With r²SCAN+rVV10, we obtain for Zn2Os(CN)6 (Immm, No. 71) a min. optical phonon freq. of 33 cm⁻¹, a highest Γ-point phonon frequency including LO–TO splitting of 2249 cm⁻¹, a combined spectral width of the hyperbolic regions of 232 cm⁻¹ and a lowest polar phonon frequency of 136 cm⁻¹.

With r2SCAN, we obtain for TmPt4Al (P4/mmm) (no spin) (remark: 4f levels left out) a calculated energy gap of 0.00 eV.

With r2SCAN, we obtain for Na3F5 (P-3m1, No. 164) an electronic dielectric constant of 2.01, a min. optical phonon freq. (Γ point) of 62 cm⁻¹ and a highest Γ-point phonon frequency including LO–TO splitting of 681 cm⁻¹.

Calculations on ordered Rb0.25Na0.75MgF3 (Cmcm, No. 63) with r2SCAN yield a volume of 11.9 A^3/atom.

When BeH2 (phase not stated) is measured, the formation enthalpy is -19.05 kJ/mol, or -0.06581 eV/atom (298 K). With r2SCAN, we obtain for α-BeH2 a heat of formation of -0.09 eV/atom.

Calculations on Na2PtS2 (Cmc2_1, No. 36) with HSE06 yield a calculated energy gap of 2.26 eV.

Calculations on IBrCl (P21/c) with rev-vdW-DF2 yield a D_calc of 4.15 g/cm^3 and a decomposition energy (negative if stable) of 40 meV per atom.

With r2SCAN, we obtain for LiBe2AlS4 (I-4, No. 82) (remark: without LO-TO splitting) a highest Γ-point phonon frequency of 568 cm⁻¹.

Calculations on Y2TcH6 (Fm-3m) with PBEsol yield a logarithmic average phonon frequency ω_log of 16.3 meV, a defect-free London length λ_L of 105 nm, a coherence length ξ of the defect-free superconductor of 5 nm, a relative spread of the superconducting gap Δ_k across the Fermi surface of 30 % and a λ⟨ω²⟩ of 1895 meV².

Calculations on SbNTeO7 (C2, No. 5) with r²SCAN+D4 yield a D_calc of 4.39 g/cm^3 and a decomposition energy (negative if stable) of 87 meV per atom.

With r2SCAN, we obtain for MgAl2SiO6 (R3, No. 146) a volume of 8.5 A^3/atom.

Calculations on MgHg2Cd2Te5 (I-4m2) with r2SCAN yield a heat of formation of -0.52 eV/atom.

With r2SCAN, we obtain for AgPb2Hg2O6 (C2/m, No. 12) a D_calc of 8.30 g/cm^3, a cohesive energy of 3.02 eV/atom and a total DOS at the Fermi energy of 0.119 per eV per atom.

With r2SCAN, we obtain for ullmannite-type IrSbSe (P2_13, No. 198) a volume of 20.1 A^3/atom.

With r2SCAN, we obtain for Y2CoRhB4 (P2_1/m, No. 11) a heat of formation of -0.63 eV/atom.

With r2SCAN, we obtain for Ba2TaSbO6 (R3, No. 146) an electron effective mass m* of 1.36 mₑ.

Calculations on Zr2PCl2 (R-3m, No. 166) with optB86b-vdW yield a D_calc of 4.58 g/cm^3, a decomposition energy (negative if stable) of 63 meV per atom and a total DOS at the Fermi energy of 0.47 per eV per atom.

Calculations on CaZrF6 (P42/m) with PBEsol yield a D_calc of 3.97 g/cm^3.

With PBEsol, we obtain for RaAuH2 (I4/mcm, No. 140) a logarithmic average phonon frequency ω_log of 14.5 meV, a defect-free London length λ_L of 60 nm, a coherence length ξ of the defect-free superconductor of 138 nm, a relative spread of the superconducting gap Δ_k across the Fermi surface of 50 % and a λ⟨ω²⟩ of 3453 meV².

With r2SCAN, we obtain for ZrGeSi (Cmcm, No. 63) an electrical resistivity due to phonon scattering at 300 K along the least resistive direction of 14.89 micro-ohm cm, a ρ_max/ρ_min over crystal directions of 3.81, a phonon contribution to the resistivity at 77 K (Ziman formula, r2SCAN meta-GGA) of 2.34 micro-ohm cm, a temperature coefficient of resistivity (TCR) due to electron-phonon scattering at 300 K, calculated with r2SCAN of 0.386 % per K, a r2SCAN Drude scattering time τ at 300 K of 21.9 fs and an unscreened plasma frequency ω_p from the r²SCAN functional of 3.31 eV.

With r2SCAN, we obtain for ScRhH (P4/mmm, No. 123) a D_calc of 6.86 g/cm^3, a cohesive energy of 4.71 eV/atom and a total DOS at the Fermi energy of 0.275 per eV per atom.

Calculations on Na3TlF6 (P-31c, No. 163) with r2SCAN yield a heat of formation of -2.58 eV/atom.

Calculations on Ba2BiTaO6 (R-3) (element: O) with r²SCAN, with a core hole yield a site-averaged oxygen 1s XPS binding energy calculated with a core hole of 528.71 eV and a range of O 1s core-level binding energies across sites of 0.00 eV.

Calculations on Bi3S4 (P2_1/m, No. 11) with r2SCAN yield a volume of 27.9 A^3/atom.